formula & functional & remark & result \\
\hline
single Mn atom adsorbed at the B step edge (triangular microfacet) of Pd(111) & transition-state theory on r2SCAN+rVV10 with PBEsol's prefactor & this method missed its lab check on barriers; the slab's magnetism may be an artefact; only a scale, as the barrier is under 3 kT & terrace hopping rate per path at 250 °C 1.6e+11 s⁻¹; terrace hopping rate per path at 400 °C 2.9e+11 s⁻¹ \\
a single Rh adatom at an A step (with a square microfacet), with Bi in every second site of its edge, of Rh(111) & transition-state theory on RPBE with PBEsol's prefactor & the same calculation in r2SCAN+rVV10 missed its lab check on barriers; the adatom is metastable, as it's lower once it enters or rearranges the surface; the added element's arrangement is assumed; the prefactor is assumed, and may be tenfold off & terrace hopping rate per path at 25 °C 3.8e+10 s⁻¹; terrace hopping rate per path at 100 °C 9.6e+10 s⁻¹ \\
isolated Ag adatom at the A step of stepped Hf(0001) (square microfacet) & transition-state theory on r2SCAN+rVV10 with PBEsol's prefactor & this method missed its lab check on barriers; the slab's magnetism may be an artefact & terrace hopping rate per path at 25 °C 8.6e+09 s⁻¹; terrace hopping rate per path at 100 °C 2.4e+10 s⁻¹ \\
single Ir atom adsorbed at the B step edge (triangular microfacet) of Re(0001) & transition-state theory on PBEsol with r2SCAN+rVV10's prefactor & the same calculation in r2SCAN+rVV10 missed its lab check on barriers & terrace hopping rate per path at 25 °C 34 s⁻¹; terrace hopping rate per path at 100 °C 5300 s⁻¹; terrace hopping rate per path at 250 °C 1.7e+06 s⁻¹; terrace hopping rate per path at 400 °C 4e+07 s⁻¹ \\
a single Mg adatom at a B step (with a triangular microfacet) of Pt(111) & transition-state theory on r2SCAN+rVV10 with PBEsol's prefactor & this method missed its lab check on barriers; the slab's magnetism may be an artefact; only a scale, as the barrier is under 3 kT & terrace hopping rate per path at 400 °C 2.5e+11 s⁻¹ \\
single Pd atom adsorbed at the B step edge (triangular microfacet) of Al(111) & transition-state theory on r2SCAN+rVV10 & this method missed its lab check on barriers; the adatom is metastable, as it's lower once it enters or rearranges the surface; only a scale, as the barrier is under 3 kT & terrace hopping rate per path at 25 °C 2.1e+11 s⁻¹; terrace hopping rate per path at 100 °C 3.3e+11 s⁻¹; terrace hopping rate per path at 250 °C 5.4e+11 s⁻¹; terrace hopping rate per path at 400 °C 7e+11 s⁻¹ \\